Simulation summary

Compound	Symmetry	System	Functional	Remark	Result
baddeleyite-type HfO$_{2}$	-	[001], [010] shear strain component = +3.38%	DFT (PBEsol)	-	strain energy per atom 4.000 meV/atom; shear stress 3.300 GPa
K2TeCl4	I4/mmm	-	PBE0	-	calculated band gap 3.83 eV
ordered Cs₂Te₀.₅Se₀.₅S₂	Cm	-	hybrid DFT (HSE06)	-	atomic volume 37.4 A^3/atom
HfSi$_{2}$GeO$_{8}$	Cmm2, No. 35	external pressure of 3 GPa	DFT (r2SCAN)	-	atomic volume 9.2 A^3/atom
LiO$_{8}$	C2, No. 5	-2.4% biaxial strain parallel to (001), zero out-of-plane strain	DFT (PBEsol)	-	calculated band gap 0.00 eV
TiGaAs	P4/nmm, No. 129	-	r2SCAN+SOC	-	DOS within ~0.2 eV of E$_{F}$ 0.635 states/eV per atom
NiAsSe	Pmn2$_{1}$, No. 31	-	DFT (r2SCAN)	-	lowest q = 0 optical phonon frequency ν$_{opt}$ (minus sign if imaginary) 114.3 cm-1
Mg$_{3}$GaN	Pm$\bar{3}$m, No. 221	-	WC	-	DOS within ~0.2 eV of E$_{F}$ 0.315 states/eV per atom
Ba$_{2}$Au$_{4}$AlGaGe$_{2}$	C222, No. 21	-	DFT (PBEsol)	-	atomic volume 22.4 A^3/atom
Mg2ZnCdTi2O8	Imm2	-	PBE0	-	lowest q = 0 optical phonon frequency ν$_{opt}$ (minus sign if imaginary) 41.58 cm-1
Cu3NbSeTe3	R3m	-	TPSSh	-	calculated minimum vertical band gap 2.089 eV
Cd$_{2}$HgS$_{2}$Te	P3m1, No. 156	-	Stillinger-Weber (force field)	without LO-TO splitting	maximum zone-center phonon frequency (no LO-TO splitting) 356 cm-1